{"formula": "one N2 molecule on free-standing monolayer 1H-MoS2 with a vacancy of one Mo and three of its S neighbours (cut from the upper face)", "xc": "rev-vdW-DF2 on r2SCAN+rVV10 geometries", "remark": "r2SCAN+rVV10 missed its lab check on the few such cases measured; the defect has reconstructed, with an atom moved to another site; one such state, which may not be the lowest", "energy relative to the free gas when chemisorbed [eV]": 0.012}
{"formula": "one Ar atom on defective freestanding ML 1H-WSe2 (single Se vacancy in the top plane)", "xc": "rev-vdW-DF2 on r2SCAN+rVV10 geometries", "remark": "r2SCAN+rVV10 missed its lab check on the few such cases measured; new bonds form within the sheet; an electronic state is unsure", "energy at the minimum within the aperture relative to the separated gas and sheet [eV]": 2.75}